Simulation summary

Compound; Case; Theory; Remark; Domain-wall step barrier through the defect, easier direction [eV]; Eb (wall step through the defect, harder direction) [eV]; Highest overall energy barrier for domain-wall motion past the defect in the easier direction [eV]; Ea for domain-wall motion past the defect (overall, hard direction) [eV]; Domain-wall motion barrier without the defect, for the same wall area [eV]
Sc_Ga substitutional defect at the 180° DW on (11-20) in wz-GaN; armchair IDB with a defect of charge 0 per 114 Å² of wall, coherent flat-wall migration; HSE06 on r²SCAN+rVV10 geometries; not checked against measurements; 2.080; 2.080; 2.375; 2.387; 2.262